amorphous InGaZnO4, O atom (neighbours Ga at 1.89 Å (which has 4 O), Zn at 1.93 Å (4 O), In at 2.02 Å (4 O); 3.0 Å from the defect) at an O vacancy holding one H (charge 0; as H on metal; the missing O was bonded to 2 In, 1 Ga and 1 Zn; nearest metals In at 1.9 Å, In at 2.1 Å, Zn at 2.2 Å, Ga at 3.3 Å and Ga at 3.4 Å); LAK on r²SCAN geometries (remark: a learned potential made the glass; it may ionize in a larger cell; this form is never the stable one in HSE06); net s spin on the atom (in its PAW sphere) 0.004 electrons; net p spin on the atom (in its PAW sphere) 0.056 electrons